TaIrSi (F-43m) / HSE06 / c44: 123.8 GPa / isotropic Poisson ratio (VRH): 0.313 / polycrystalline longitudinal elastic wave velocity v_l: 5.358 km s⁻¹ / v_t (polycrystal): 2.795 km s⁻¹ / Debye temperature from elastic wave velocities: 361.2 K